Task: estimate the LDA result for Ga-substituted rutile TiO2 with interstitial lithium (8-f.u. supercell, 2 Ga_Ti, 2 Li_i) (stress-free C2 cell, most stable atomic arrangement found, axes from the ideal rutile unit cell (a ≤ b)) (remark: the same calculation in r2SCAN+rVV10 missed its lab check; functionals give different forms of the rutile cell; undoped rutile TiO2 comes out much too soft).
Answer: soft-mode frequency along a 139 cm-1, soft-mode frequency along b 210 cm-1, soft-mode frequency along c 109 cm-1, soft-mode share of the ionic permittivity along a 0.15, soft-mode share of the ionic permittivity along b 0.60 and soft-mode share of the ionic permittivity along c 0.11

Task: estimate the PBEsol result for a (111) superlattice of perovskite SrZrO3 and BaZrO3 (2 and 2 cation planes in turn, stress-free, space group P-1, pseudocubic axes a ≤ b ≤ c) (remark: the same calculation in r2SCAN+rVV10 missed its lab check; its symmetry isn't settled).
Answer: soft-mode frequency along a 124 cm-1, soft-mode frequency along b 70 cm-1, soft-mode frequency along c 70 cm-1, soft-mode share of the ionic permittivity along a 0.33, soft-mode share of the ionic permittivity along b 0.21 and soft-mode share of the ionic permittivity along c 0.17

Task: estimate the PBEsol result for 1 Hf_Mg + 1 V_Mg in 16-formula-unit rock-salt MgO (lowest-energy configuration found, zero stress, space group I4/mmm, pseudocubic axes with a ≤ b ≤ c) (remark: the same calculation in r2SCAN+rVV10 missed its lab check).
Answer: soft-mode frequency along a 252 cm-1, soft-mode frequency along b 252 cm-1, soft-mode frequency along c 277 cm-1, soft-mode share of the ionic permittivity along a 0.16, soft-mode share of the ionic permittivity along b 0.16 and soft-mode share of the ionic permittivity along c 0.41

Task: estimate the r²SCAN+rVV10 result for anatase TiO2 with 2 La for Ti and 1 W for Ti in 16 formula units (lowest arrangement found, stress-free, space group P1, the ideal anatase cell's axes a ≤ b) (remark: this method missed its lab check; the cell is polar, so this may be a frozen ferroelectric's response).
Answer: soft-mode frequency along a 235 cm-1, soft-mode frequency along b 240 cm-1, soft-mode frequency along c 288 cm-1, soft-mode share of the ionic permittivity along a 0.20, soft-mode share of the ionic permittivity along b 0.22 and soft-mode share of the ionic permittivity along c 0.11

Q: What does PBEsol give for NaTaO3 (perovskite) (Pnma phase, (110) film biaxially strained by -2%, pseudocubic setting with a ≤ b) (remark: the same calculation in r2SCAN+rVV10 missed its lab check; r2SCAN+rVV10 missed a lab check of how strain shifts anatase's soft mode; the soft mode is very sensitive to the pseudopotentials)?
A: The soft-mode frequency along a is 82 cm-1, the soft-mode frequency along b is 82 cm-1, the soft-mode frequency along c is 147 cm-1, the soft-mode share of the ionic permittivity along a is 0.63, the soft-mode share of the ionic permittivity along b is 0.63 and the soft-mode share of the ionic permittivity along c is 0.84.

Q: What does LDA give for perovskite BaTiO3 with 1 La for Ba and 1 Ga for Ti in 8 formula units (one quasi-random cell, stress-free, space group R3m, pseudocubic axes a ≤ b ≤ c) (remark: the same calculation in r2SCAN+rVV10 missed its lab check; the cell is polar, so this may be a frozen ferroelectric's response)?
A: The soft-mode frequency along a is 79 cm-1, the soft-mode frequency along b is 79 cm-1, the soft-mode frequency along c is 79 cm-1, the soft-mode share of the ionic permittivity along a is 0.26, the soft-mode share of the ionic permittivity along b is 0.26 and the soft-mode share of the ionic permittivity along c is 0.26.

Task: estimate the PBEsol result for a rutile TiO2 supercell (16 formula units) with 1 La and 1 V substituting for Ti atoms (stress-free P1 cell, most stable atomic arrangement found, axes from the ideal rutile unit cell (a ≤ b)) (remark: the same calculation in r2SCAN+rVV10 missed its lab check; the rutile cell is partly reconstructed; the rutile cell can't hold a distortion that may lower it; the cell is polar, so this may be a frozen ferroelectric's response; undoped rutile TiO2 comes out much too soft).
Answer: soft-mode frequency along a 60 cm-1, soft-mode frequency along b 55 cm-1, soft-mode frequency along c 72 cm-1, soft-mode share of the ionic permittivity along a 0.25, soft-mode share of the ionic permittivity along b 0.19 and soft-mode share of the ionic permittivity along c 0.10

Q: What does PBEsol give for Sn-substituted perovskite SrHfO3 (6 Sn on Hf sites per 8 formula units) (single SQS, zero stress, space group P-1, pseudocubic axes a ≤ b ≤ c) (remark: the same calculation in r2SCAN+rVV10 missed its lab check)?
A: The soft-mode frequency along a is 137 cm-1, the soft-mode frequency along b is 145 cm-1, the soft-mode frequency along c is 150 cm-1, the soft-mode share of the ionic permittivity along a is 0.27, the soft-mode share of the ionic permittivity along b is 0.11 and the soft-mode share of the ionic permittivity along c is 0.10.

Q: What does r²SCAN+rVV10 give for perovskite BaTiO3 with 1 Sr for Ba and 1 Zr for Ti in 8 formula units (one quasi-random cell, stress-free, space group R3m, pseudocubic axes a ≤ b ≤ c) (remark: this method missed its lab check; the cell is polar, so this may be a frozen ferroelectric's response)?
A: The soft-mode frequency along a is 238 cm-1, the soft-mode frequency along b is 238 cm-1, the soft-mode frequency along c is 238 cm-1, the soft-mode share of the ionic permittivity along a is 0.36, the soft-mode share of the ionic permittivity along b is 0.36 and the soft-mode share of the ionic permittivity along c is 0.36.

Q: What does PBEsol give for Ba-substituted perovskite SrTiO3 (4 Ba on Sr sites per 8 formula units) (one quasi-random cell, (110) film at 0% biaxial strain, space group Cc, pseudocubic axes a ≤ b) (remark: the same calculation in r2SCAN+rVV10 missed its lab check; for one orientation of the dopants; the cell is polar, so this may be a frozen ferroelectric's response; r2SCAN+rVV10 missed a lab check of how strain shifts anatase's soft mode; omits the quantum motion that keeps real SrTiO3 non-polar)?
A: The soft-mode frequency along a is 135 cm-1, the soft-mode frequency along b is 135 cm-1, the soft-mode frequency along c is 91 cm-1, the soft-mode share of the ionic permittivity along a is 0.31, the soft-mode share of the ionic permittivity along b is 0.31 and the soft-mode share of the ionic permittivity along c is 0.16.

Q: What does LDA give for Ca4Ti3O10 (Ruddlesden-Popper) ((001) epilayer, biaxial strain 0%, SG P21/c, ideal R-P axes, a ≤ b) (remark: the same calculation in r2SCAN+rVV10 missed its lab check; the Ruddlesden-Popper cell can't hold tilts that may lower it; r2SCAN+rVV10 missed a lab check of how strain shifts anatase's soft mode)?
A: The soft-mode frequency along a is 93 cm-1, the soft-mode frequency along b is 93 cm-1, the soft-mode frequency along c is 234 cm-1, the soft-mode share of the ionic permittivity along a is 0.12, the soft-mode share of the ionic permittivity along b is 0.12 and the soft-mode share of the ionic permittivity along c is 0.27.

Task: estimate the LDA result for perovskite-phase BaTiO3 with 1 aluminum substituted for titanium and 1 hydrogen interstitial for every 8 formula units (most stable configuration found, fully relaxed, P1 symmetry, pseudocubic a ≤ b ≤ c) (remark: the same calculation in r2SCAN+rVV10 missed its lab check; the cell is polar, so this may be a frozen ferroelectric's response).
Answer: soft-mode frequency along a 97 cm-1, soft-mode frequency along b 131 cm-1, soft-mode frequency along c 160 cm-1, soft-mode share of the ionic permittivity along a 0.50, soft-mode share of the ionic permittivity along b 0.32 and soft-mode share of the ionic permittivity along c 0.12